[DFT-HSE06] GaN, manganese atom occupying a gallium lattice site (Mn_Ga), charge +1, spin 3/2, about Cs symmetry, nucleus: Ga with 4 N at 1.93 to 2.00 Å, 3.21 Å from the atom with the most spin, mean of 2 alike (remark: the isotropic part lacks core polarization): ⁶⁹Ga principal hyperfine coupling constant (smallest in magnitude) = 24.6 MHz, gallium-69 hyperfine parameter along the principal axis of second-strongest coupling = 25.0 MHz, ⁶⁹Ga principal hyperfine coupling constant (largest in magnitude) = 29.3 MHz
[DFT-HSE06] β-Ga2O3 (space group C2/m), C on O's site, charge -1, spin 1/2, on the O site with 3 Ga at a mean 1.87 Å, about Cs symmetry, nucleus: Ga with 6 O at 1.94 to 2.12 Å, 3.43 Å from the atom with the most spin (remark: the isotropic part lacks core polarization): ⁶⁹Ga principal hyperfine coupling constant (smallest in magnitude) = -6.50 MHz, gallium-69 hyperfine parameter along the principal axis of second-strongest coupling = -7.51 MHz, ⁶⁹Ga principal hyperfine coupling constant (largest in magnitude) = -7.53 MHz